Computed values

At the optB88-vdW//rev-vdW-DF2 level, Mo(C6H6)2(a) → Mo(C6H6)(a) + C6H6(a) on Mo(110) precovered with 4.6 × 10¹⁴ NH/cm² (cell cross-section 1.75 nm^2) (remark: the same calculation in rev-vdW-DF2 missed its lab check on clean surfaces' barriers; any barrier to entering the layer is left out; the saddle is mainly another motion than the bond's breaking) shows a saddle-point energy with respect to the gaseous reactant of -0.24 eV.
At the rev-vdW-DF2 level, the dissociation of adsorbed BH2F into adsorbed BHF and H on Ru(0001) (remark: this method missed its lab check; a reactant or product has no intact minimum) shows a saddle-point energy with respect to the gaseous reactant of -2.12 eV.